DFT results

| Crystal | Space group | Case | Method | Remark | Result |
|---|---|---|---|---|---|
| CPSc<sub>3</sub> | No. 63 | - | BLYP | doubtful: it includes the strain energy of another functional's geometry | formation energy from the elements -0.98 eV per atom |
| Mg<sub>3</sub>N<sub>2</sub> (magnesium nitride) | No. 164 | -3% biaxial strain in the (11-20) plane | optB88-vdW | - | electron effective mass 0.19 m_e |
| Co<sub>4</sub>Ir<sub>2</sub>MoNb | No. 65 | - | r2SCAN meta-GGA | - | total magnetic moment per atom 0.30 μB/atom |
| Nb<sub>2</sub>ScSi<sub>2</sub>Y | No. 46 | - | DFT (PBEsol) | - | formation energy from the elements -0.67 eV per atom |